Computed values

Calculations on WCl6 adsorbed on amorphous SiO2 with 4.1 OH per nm² (coverage 0.69 per nm², intact) with RPBE-D3//r2SCAN+rVV10 (remark: the same calculation in r2SCAN+rVV10 missed its lab check; one small patch, and a learned potential made the glass; the surface is metastable, as it has a lower form) yield an adsorption energy (negative if bound) of -0.79 eV.

With rev-vdW-DF2//r2SCAN+rVV10, we obtain for N₂H₄ adsorbed on the amorphous HfO₂ surface carrying 6.7 OH per square nanometre (molecular adsorption, coverage 0.84 nm⁻²) (remark: not checked against measurements; one small patch, and a learned potential made the glass) an adsorption energy (negative if bound) of -1.28 eV.

Calculations on NH₃ on 1 ML CH₃-capped Si(111) (one CH₃ atop each top Si) (molecular adsorption, coverage 0.87 nm⁻²) with ωB97M-V//r2SCAN+rVV10 (remark: not checked against measurements) yield an adsorption energy (negative if bound) of -0.14 eV.

Calculations on iPrOH adsorbed on bare α-Al2O3(0001) (molecular adsorption, coverage 0.73 nm⁻²) with r2SCAN+rVV10 yield an adsorption energy (negative if bound) of -1.83 eV.